DFT results

Within DFT-r2SCAN, a Zn atom (bonded to 4 O; 2.62 Å from the defect) at interstitial H (charge +1; as a hydroxyl; nearest metals Ga at 2.5 Å, Zn at 2.6 Å, Zn at 2.7 Å, In at 2.7 Å and Zn at 3.1 Å) in amorphous InGaZnO4 (a-InGaZnO4) (remark: not checked against measurements; a learned potential made the glass; without the cell's charged background, about 0.2 eV higher per unit of positive charge; with the core hole its sign may differ) is found to have an initial-state Zn 1s binding-energy shift (relative to its element's mean in the defect-free film) of -0.18 eV and an initial-state Zn 1s binding-energy shift (relative to the same atom without the defect) of 0.31 eV.